According to LAK on r2SCAN geometries, a Ga atom (bonded to 4 O; 3.05 Å from the defect) at interstitial H (charge -1; as H on metal; nearest metals In at 1.9 Å, In at 2.3 Å, Ga at 3.0 Å, Ga at 3.1 Å and In at 3.2 Å) in a-In-Ga-O (cation ratio In:Ga = 2:1) (remark: such values missed their lab check; a learned potential made the glass; usually not the lowest form at this charge) has a nuclear quadrupole coupling constant C_Q of ⁷¹Ga of -14.0 MHz. At the r²SCAN level, a Ga atom (bonded to 5 O; 3.71 Å from the defect) at interstitial H (charge -1; as H on metal; nearest metals Ga at 1.6 Å, In at 1.9 Å, Ga at 2.9 Å, In at 3.3 Å and Ga at 3.4 Å) in amorphous multicomponent oxide with In, Ga and Zn cations in a mole ratio of 2:3:1 (remark: such values missed their lab check; a learned potential made the glass; usually not the lowest form at this charge; includes a lasting rearrangement of the glass) shows a nuclear quadrupole coupling constant C_Q of ⁷¹Ga of -10.5 MHz and a quadrupole asymmetry parameter η of 0.58. According to r²SCAN, a Ga atom (bonded to 5 O; 1.99 Å from the defect) at an O vacancy (charge +2; the missing O was bonded to 3 Ga; nearest metals Ga at 1.4 Å, Ga at 2.0 Å, Ga at 2.3 Å, Ga at 2.7 Å and Ga at 3.3 Å) in amorphous Ga₂O₃ (remark: such values missed their lab check; a learned potential made the glass) has a nuclear quadrupole coupling constant C_Q of ⁷¹Ga of -16.2 MHz and a quadrupole asymmetry parameter η of 0.67. At the HSE06 on r2SCAN geometries level, a Ga atom (bonded to 4 O; 3.67 Å from the defect) at interstitial H (charge +1; as a hydroxyl; nearest metals Ga at 2.3 Å, Ga at 2.5 Å, In at 2.7 Å, In at 2.8 Å and Ga at 3.3 Å) in a-In-Ga-O (cation ratio In:Ga = 1:1) (remark: such values missed their lab check; a learned potential made the glass; includes a lasting rearrangement of the glass) shows a nuclear quadrupole coupling constant C_Q of ⁷¹Ga of 21.7 MHz. At the LAK on r2SCAN geometries level, a Ga atom (with a share of the trapped electrons; neighbours O at 1.95, 1.97 and 2.00 Å; H at 1.77 Å; nearest metal Ga at 2.52 Å; 1.34 Å from the defect) at an O vacancy holding one H (charge -1; as H on metal; the missing O was bonded to 1 In and 2 Ga; nearest metals Ga at 1.3 Å, Ga at 2.0 Å, In at 2.2 Å, Ga at 3.5 Å and Ga at 3.6 Å) in a-In-Ga-O (cation ratio In:Ga = 1:5) (remark: such values missed their lab check; a learned potential made the glass; metals trap two of the electrons, and in HSE06 such forms are almost never as stable as charge +1) shows a nuclear quadrupole coupling constant C_Q of ⁷¹Ga of 18.6 MHz and a quadrupole asymmetry parameter η of 0.81. At the HSE06 on r2SCAN geometries level, a Ga atom (bonded to 4 O; 2.52 Å from the defect) at an O vacancy holding two H (charge +2; as one H on metal and a hydroxyl; the missing O was bonded to 2 Ga; nearest metals Ga at 1.8 Å, Ga at 2.0 Å, Ga at 2.7 Å, In at 3.3 Å and In at 3.5 Å) in a-In-Ga-O (cation ratio In:Ga = 1:2) (remark: such values missed their lab check; a learned potential made the glass) shows a nuclear quadrupole coupling constant C_Q of ⁷¹Ga of -20.6 MHz. At the LAK on r2SCAN geometries level, a Ga atom (bonded to 4 O; 3.77 Å from the defect) at interstitial H (charge -1; as a hydroxyl; nearest metals Ga at 2.6 Å, In at 2.7 Å, In at 2.8 Å, In at 3.0 Å and In at 3.4 Å) in amorphous In-Ga-Zn oxide (In:Ga:Zn = 3:2:1) (remark: such values missed their lab check; a learned potential made the glass; it may ionize in a larger cell; metals trap two of the electrons, and in HSE06 such forms are almost never as stable as charge +1) shows a nuclear quadrupole coupling constant C_Q of ⁷¹Ga of 15.4 MHz. According to r²SCAN, a Ga atom (bonded to 4 O; 2.66 Å from the defect) at an O vacancy with one H 2.0 Å away (charge -1; as H on metal; the missing O was bonded to 2 Ga and 2 Zn; the metals nearest to the vacant site are Ga at 1.5 Å, Zn at 1.6 Å, Ga at 2.0 Å, Zn at 2.7 Å and Zn at 2.8 Å) in a-Ga-Zn-O (cation ratio Ga:Zn = 2:1) (remark: such values missed their lab check; a learned potential made the glass; metals trap two of the electrons; the sign means little, as η is near 1) has a nuclear quadrupole coupling constant C_Q of ⁷¹Ga of -11.9 MHz and a quadrupole asymmetry parameter η of 0.92. According to r²SCAN, a Ga atom (bonded to 4 O; 3.50 Å from the defect) at an O vacancy (charge +2; the missing O was bonded to 1 Ga and 3 Zn; nearest metals Zn at 2.0 Å, Zn at 2.1 Å, Zn at 2.1 Å, Ga at 2.5 Å and Zn at 3.2 Å) in amorphous In-Ga-Zn oxide (In:Ga:Zn = 1:3:6) (remark: such values missed their lab check; a learned potential made the glass) has a nuclear quadrupole coupling constant C_Q of ⁷¹Ga of 13.4 MHz and a quadrupole asymmetry parameter η of 0.56. According to r2SCAN with semicore states, a Ga atom (bonded to 4 O at 1.80 to 1.90 Å) in amorphous multicomponent oxide with In, Ga and Zn cations in a mole ratio of 1:1:2 (no defects, quench #7) (remark: such values missed their lab check; a learned potential made the glass; the sign means little, as η is near 1) has a nuclear quadrupole coupling constant C_Q of ⁷¹Ga of 15.1 MHz. At the LAK on r2SCAN geometries level, a Ga atom (bonded to 4 O at 1.80 to 1.87 Å) (the higher in coupling of 2 such) in a-Ga-Zn-O (cation ratio Ga:Zn = 5:1) (no defects, quench #3) (remark: such values missed their lab check; a learned potential made the glass) shows a nuclear quadrupole coupling constant C_Q of ⁷¹Ga of 18.7 MHz. At the r2SCAN with semicore states level, a Ga atom (bonded to 4 O at 1.87 to 1.89 Å) in amorphous In-Ga-Zn oxide (In:Ga:Zn = 3:1:1) (defect-free, quenched sample 6) (remark: such values missed their lab check; a learned potential made the glass) shows a nuclear quadrupole coupling constant C_Q of ⁷¹Ga of -13.7 MHz. According to r2SCAN with semicore states, a Ga atom (bonded to 5 O at 1.87 to 2.30 Å) in amorphous Ga-Zn oxide (Ga:Zn = 1:5) (defect-free, quenched sample 7) (remark: such values missed their lab check; a learned potential made the glass; the sign means little, as η is near 1) has a nuclear quadrupole coupling constant C_Q of ⁷¹Ga of -16.1 MHz. At the LAK on r2SCAN geometries level, a Ga atom (bonded to 4 O; 3.15 Å from the defect) at interstitial H (charge -1; as a hydroxyl; nearest metals Zn at 2.4 Å, In at 2.5 Å, Zn at 2.6 Å, Zn at 3.0 Å and In at 3.0 Å) in amorphous multicomponent oxide with In, Ga and Zn cations in a mole ratio of 2:1:2 (remark: such values missed their lab check; a learned potential made the glass; it may ionize in a larger cell; metals trap two of the electrons, and in HSE06 such forms are almost never as stable as charge +1; includes a lasting rearrangement of the glass) shows a nuclear quadrupole coupling constant C_Q of ⁷¹Ga of -17.1 MHz. According to LAK on r2SCAN geometries, a Ga atom (bonded to 4 O at 1.84 to 1.90 Å) in amorphous In-Ga-Zn oxide (In:Ga:Zn = 1:4:1) (defect-free, quenched sample 3) (remark: such values missed their lab check; a learned potential made the glass) has a nuclear quadrupole coupling constant C_Q of ⁷¹Ga of 16.0 MHz. According to LAK on r2SCAN geometries, a Ga atom (bonded to 4 O; 3.26 Å from the defect) at an O vacancy holding two H (charge +2; as one H on metal and a hydroxyl; the missing O was bonded to 1 In, 1 Ga and 1 Zn; nearest metals Zn at 1.9 Å, Ga at 2.1 Å, In at 2.9 Å, Ga at 3.3 Å and Ga at 3.3 Å) in amorphous In-Ga-Zn oxide (In:Ga:Zn = 1:2:1) (remark: such values missed their lab check; a learned potential made the glass) has a nuclear quadrupole coupling constant C_Q of ⁷¹Ga of 14.4 MHz. At the LAK on r2SCAN geometries level, a Ga atom (bonded to 4 O; 2.92 Å from the defect) at an O vacancy holding two H (charge 0; as two H on metals; the missing O was bonded to 2 In, 1 Ga and 1 Zn; nearest metals In at 2.0 Å, In at 2.2 Å, Ga at 2.3 Å, Zn at 2.8 Å and Ga at 3.3 Å) in amorphous multicomponent oxide with In, Ga and Zn cations in a mole ratio of 3:1:2 (remark: such values missed their lab check; a learned potential made the glass; includes a lasting rearrangement of the glass) shows a nuclear quadrupole coupling constant C_Q of ⁷¹Ga of -19.0 MHz. At the HSE06 on r2SCAN geometries level, a Ga atom (neighbours O at 1.82, 1.89 and 1.90 Å; H at 1.56 Å; nearest metal Zn at 2.83 Å; 1.56 Å from the defect) at interstitial H (charge -1; as H on metal; nearest metals Ga at 1.6 Å, Ga at 2.4 Å, Zn at 3.0 Å, Zn at 3.2 Å and Zn at 3.3 Å) in amorphous Ga-Zn oxide (Ga:Zn = 1:2) (remark: such values missed their lab check; a learned potential made the glass; usually not the lowest form at this charge; includes a lasting rearrangement of the glass) shows a nuclear quadrupole coupling constant C_Q of ⁷¹Ga of 25.7 MHz and a quadrupole asymmetry parameter η of 0.70. At the HSE06 on r2SCAN geometries level, a Ga atom (bonded to 6 O; 3.47 Å from the defect) at two interstitial H from a split H2 (charge 0; as one H on metal and a hydroxyl; the metals nearest to either H are In at 1.7 Å, Zn at 2.5 Å, Ga at 2.6 Å, In at 2.6 Å and Ga at 3.0 Å) in amorphous multicomponent oxide with In, Ga and Zn cations in a mole ratio of 2:1:1 (remark: such values missed their lab check; a learned potential made the glass; the structure isn't a minimum in HSE06) shows a nuclear quadrupole coupling constant C_Q of ⁷¹Ga of -23.0 MHz. At the r²SCAN level, a Ga atom (bonded to 4 O; 2.08 Å from the defect) at an O vacancy (charge +2; the missing O was bonded to 2 In and 1 Ga; nearest metals Ga at 2.1 Å, In at 2.3 Å, In at 3.2 Å, In at 3.2 Å and Zn at 4.0 Å) in InGaZnO₄ in a low-density amorphous state at 4.75 g/cm³ (remark: such values missed their lab check; a learned potential made the glass; includes a lasting rearrangement of the glass) shows a nuclear quadrupole coupling constant C_Q of ⁷¹Ga of 22.9 MHz and a quadrupole asymmetry parameter η of 0.68. According to r²SCAN, a Ga atom (bonded to 4 O; 3.52 Å from the defect) at an O vacancy holding two H (charge 0; as two H on metals; the missing O was bonded to 2 Ga and 1 Zn; nearest metals Ga at 1.8 Å, Zn at 2.0 Å, Zn at 3.0 Å, Zn at 3.1 Å and Ga at 3.2 Å) in a-Ga-Zn-O (cation ratio Ga:Zn = 1:1) (remark: such values missed their lab check; a learned potential made the glass; includes a lasting rearrangement of the glass; the sign means little, as η is near 1) has a nuclear quadrupole coupling constant C_Q of ⁷¹Ga of 11.9 MHz and a quadrupole asymmetry parameter η of 0.95.